Simulation summary

## TiTa3Co8 (P-4m2, No. 115)
PBEsol results
electronic DOS in a window of about ±0.4 eV centered on the Fermi energy: 1.398 states/eV per atom
spin polarization around the Fermi energy: -11.25 %
max. atomic spin moment m_s: 0.348 Bohr magnetons

## CaPd2Sb (Pnma), Ta substituting for Ca, 1 in 8
r2SCAN results
electronic DOS in a window of about ±0.4 eV centered on the Fermi energy: 0.320 states/eV per atom

## La2CrGa6 (Fm-3m, No. 225), (110) slab, t_film = 12.6 Å
HSE06 results
remark: not the ground state
total magnetic moment per atom: 0.42 Bohr magnetons per atom

## InGa4Al (C2/m, No. 12), (010) slab, t_film = 9.6 Å
PBEsol results
remark: doubtful
electronic DOS in a window of about ±0.2 eV centered on the Fermi energy: 0.339 states/eV per atom

## FeCo5, (010)-oriented film, around 10 angstroms thick, outermost cobalt swapped out for platinum
HSE06 results
vacuum work function: 5.07 eV

## Sc2GaSn3 (I41/amd, No. 141), (101) slab, t_film = 8.2 Å
optPBE-vdW results
remark: doubtful: it includes the strain energy of another functional's geometry
specific surface energy: 1.05 J/m2

## YSnSe2O (P4/nmm), neutral Se-on-Sn antisite, 30-atom cell
HISS results
remark: doubtful
electronic DOS in a window of about ±0.4 eV centered on the Fermi energy: 0.140 states/eV per atom

## Ba8Rh3Ag (R-3m), neutral Ba interstitial, 24-atom cell
MS0 results
electronic DOS in a window of about ±0.4 eV centered on the Fermi energy: 0.672 states/eV per atom